GGA-PBEsol gives Sn on Hf's site in monoclinic HfO2 (P21/c) (charge -2) a Sn–O distance (4th nearest O atom) of 2.38 Å, a spring constant along the line from tin to the 4th closest oxygen atom of 1.3 eV/Å², a Sn–O distance (5th nearest O atom) of 2.46 Å, a spring constant along the line from tin to the 5th closest oxygen atom of 0.5 eV/Å², a Sn–O distance (6th nearest O atom) of 2.52 Å and a spring constant along the line from tin to the 6th closest oxygen atom of 0.7 eV/Å².